* TiSiO4 (space group F-43m, No. 216): r2SCAN+D3(BJ) formation energy -3.07 eV per atom
* Au2Al (space group Cmc21, No. 36): hybrid DFT (HSE06) calculated band gap 0.00 eV [experimental value: Au2Al (phase not stated): band gap 0 eV (metallic, no gap)]
* AgTlS (space group Pnma, No. 62), (010)-oriented surface, 6.5 Å thick film: DFT (r2SCAN) surface energy 0.34 J/m²
* Sc4FeCo3 (space group I4/mmm, No. 139), (100)-oriented surface, 4.3 Å thick film: HISS (remark: doubtful) work function 3.24 eV
* PtIn5 (space group P21/m), (100) surface, 8.3 Å film: hybrid DFT (HSE06) calculated band gap 0.00 eV
* SrRuIrSi2 (space group I-4m2), (100) surface, 6.2 Å film: DFT (LDA) (remark: doubtful: it includes the strain energy of another functional's geometry) surface energy 2.04 J/m²
* Ti3SiC (space group Cmcm, No. 63), zirconium at the titanium position (14-fold site), 1/18 substitution: DFT (r2SCAN) density of states within about 0.4 eV of the Fermi level 0.547 states/eV per atom
* Ta3Mo (space group P21/m, No. 11): OFR2 (remark: doubtful: it includes the strain energy of another functional's geometry) formation energy -0.10 eV per atom